| Compound | Case | Method | Remark | Zero point energy (ZPE) [eV] |
|---|---|---|---|---|
| gaseous SeMe(NEt2)⁺ | doublet, cation of: (diethylamido)(methyl)selenium | ωB97X-D3(BJ) | the ion is at best metastable | 4.859 |
| gaseous TeH(hmds) | name: (bis(trimethylsilyl)amido)hydridotellurium | ωB97X-D3(BJ) | - | 6.466 |
| gaseous MnCp(CO)2(N2) | name: dicarbonyl(cyclopentadienyl)(dinitrogen)manganese | ωB97X-D3(BJ) | - | 3.060 |
| gaseous Co(C2Me2)(CO)2(NO)⁻ | doublet, anion of: (2-butyne)dicarbonyl(nitrosyl)cobalt | ωB97X-D3(BJ) | - | 2.939 |
| gaseous Co(vtms)(CO)(NO)⁻ | doublet, anion of: carbonyl(nitrosyl)(vinyltrimethylsilane)cobalt | ωB97X-D3(BJ) | - | 4.598 |
| gaseous Fe(iPr-amd)2 | name: bis(N,N'-diisopropylacetamidinato)iron | ωB97X-D3(BJ) | - | 13.355 |
| gaseous Sc(OH)(OEt)2⁻ | doublet, anion of: diethoxo(hydroxo)scandium | ωB97X-D3(BJ) | - | 4.106 |
| gaseous Ni(OH)(dmamp)⁻ | doublet, anion of: (1-dimethylamino-2-methyl-2-propoxo)(hydroxo)nickel | ωB97X-D3(BJ) | - | 5.751 |
| gaseous SbMe2(OiPr) | name: isopropoxodimethylantimony | ωB97X-D3(BJ) | - | 4.666 |
| gaseous Ge(OH)(iPr-amd) | name: (N,N'-diisopropylacetamidinato)(hydroxo)germanium | ωB97X-D3(BJ) | - | 7.063 |
| gaseous Cr(CO)4(NMe3)⁺ | quartet, cation of: tetracarbonyl(trimethylamine)chromium | ωB97X-D3(BJ) | a ground state's spin is unsure | 4.245 |
| gaseous Sc(NEtMe)2(OH)⁻ | doublet, anion of: bis(ethylmethylamido)(hydroxo)scandium | ωB97X-D3(BJ) | - | 6.263 |